Computed values

[RPBE ΔSCF on r²SCAN+rVV10 geometries] TaN(100) (cubic, clean, distorted), surface Ta atom (bonded to 5 N, and to F of the adsorbate; 0.5 Å below the adsorbate-free surface's top heavy atom) beside reacted CF (split into C (on N and Ta) and F (on Ta)), 0.65 nm⁻² coverage (remark: its lab check passed, but had no case like this; the thin slab distorts; the surface is metastable, as it has a lower form; the slab is probably too thin, so it may be 0.4 eV off; its calibration, in a metal, may not carry over; other products may be lower): core-level Ta 4f7/2 binding energy (from the Fermi level, calibrated to one measured line) = 24.20 eV